Simulation summary

CrZnCsTe3 (P21/m) by r2SCAN+rVV10 => nearest neighbours (Zn–Te) 2.58 Å, nearest neighbours (Cr–Te) 2.71 Å, nearest neighbours (Cs–Te) 3.77 Å
CaSrTl2Br6 (R3) by r2SCAN+rVV10 => nearest neighbours (Ca–Br) 2.86 Å, nearest neighbours (Sr–Br) 2.99 Å, nearest neighbours (Tl–Br) 3.29 Å
Li3Pu2HfSe6 (C2/m) by r2SCAN meta-GGA => nearest neighbours (Li–Se) 2.69 Å, nearest neighbours (Hf–Se) 2.71 Å, nearest neighbours (Pu–Se) 2.92 Å
In2TlKCl8 (I-4) by r2SCAN+rVV10 => nearest neighbours (In–Cl) 2.39 Å, nearest neighbours (K–Cl) 3.18 Å, nearest neighbours (Tl–Cl) 3.21 Å
Y6ON5 (C2/m) by r2SCAN meta-GGA => nearest neighbours (Y–N) 2.40 Å, nearest neighbours (Y–O) 2.47 Å
Al4AuAg3La2 (P-4m2) by r2SCAN meta-GGA => nearest neighbours (Ag–Al) 2.58 Å, nearest neighbours (Au–Al) 2.62 Å, nearest neighbours (La–Ag) 3.40 Å
Y4Ru3Au (P4/mmm) by r2SCAN meta-GGA => nearest neighbours (Y–Ru) 2.95 Å, nearest neighbours (Y–Au) 3.01 Å
ZnPtTi (P-3m1) by r2SCAN meta-GGA => nearest neighbours (Ti–Pt) 2.57 Å, nearest neighbours (Zn–Zn) 2.70 Å
C16H11Cl2NO4 (P-1) by r2SCAN+rVV10 => nearest neighbours (C–H) 1.08 Å, nearest neighbours (C–O) 1.21 Å, nearest neighbours (C–N) 1.27 Å, nearest neighbours (C–C) 1.38 Å, nearest neighbours (C–Cl) 1.73 Å
AuCuAg2F6 (P-1) by r2SCAN meta-GGA => nearest neighbours (Cu–F) 1.87 Å, nearest neighbours (Au–F) 2.10 Å, nearest neighbours (Ag–F) 2.27 Å
cesium hexabromotungstate(IV) (Fm-3m) by r2SCAN+U+rVV10 => nearest neighbours (W–Br) 2.56 Å, nearest neighbours (Cs–Br) 3.78 Å
Al4PtSr (Cmcm) by r2SCAN meta-GGA => nearest neighbours (Pt–Al) 2.44 Å, nearest neighbours (Al–Al) 2.68 Å, nearest neighbours (Sr–Al) 3.12 Å
PaSc3S6 (P21/m) by r2SCAN meta-GGA => nearest neighbours (Sc–S) 2.53 Å, nearest neighbours (Pa–S) 2.82 Å
Zn2MgSc2 (P4/mbm) by r2SCAN meta-GGA => nearest neighbours (Zn–Zn) 2.65 Å, nearest neighbours (Sc–Zn) 2.80 Å, nearest neighbours (Mg–Zn) 2.91 Å
MnPt2 (I41/amd) by r2SCAN meta-GGA => nearest neighbours (Mn–Pt) 2.71 Å, nearest neighbours (Pt–Pt) 2.72 Å
Ga5Er3O12 (Ia-3d) by r2SCAN meta-GGA => nearest neighbours (Ga–O) 1.84 Å, nearest neighbours (Er–O) 2.32 Å
Sn4AgCu3Sr2 (P-4m2) by r2SCAN meta-GGA => nearest neighbours (Cu–Sn) 2.59 Å, nearest neighbours (Ag–Sn) 2.71 Å, nearest neighbours (Sr–Sn) 3.46 Å
HfNbIr6 (P4/mmm) by r2SCAN meta-GGA => nearest neighbours (Ir–Ir) 2.72 Å, nearest neighbours (Nb–Ir) 2.75 Å, nearest neighbours (Hf–Ir) 2.77 Å
Ag6GaSb (P4/mmm) by r2SCAN meta-GGA => nearest neighbours (Ag–Ag) 2.87 Å, nearest neighbours (Ag–Ga) 2.87 Å, nearest neighbours (Ag–Sb) 2.94 Å
Zn2MgBaSi2 (P-3m1) by r2SCAN meta-GGA => nearest neighbours (Zn–Si) 2.47 Å, nearest neighbours (Mg–Zn) 2.85 Å, nearest neighbours (Ba–Si) 3.38 Å
Ba2LaTi2O7 (I4/mmm) by r2SCAN+U => nearest neighbours (Ti–O) 1.96 Å, nearest neighbours (La–O) 2.71 Å, nearest neighbours (Ba–O) 2.75 Å
Sr2Pd2Sn (C2/c) by r2SCAN meta-GGA => nearest neighbours (Pd–Sn) 2.74 Å, nearest neighbours (Sr–Pd) 3.18 Å
EuTeO4 (P2) by r2SCAN meta-GGA => nearest neighbours (Te–O) 1.89 Å, nearest neighbours (Eu–O) 2.36 Å
Sm2PmK3Se6 (C2/m) by r2SCAN+rVV10 => nearest neighbours (Sm–Se) 2.93 Å, nearest neighbours (Pm–Se) 2.95 Å, nearest neighbours (K–Se) 3.28 Å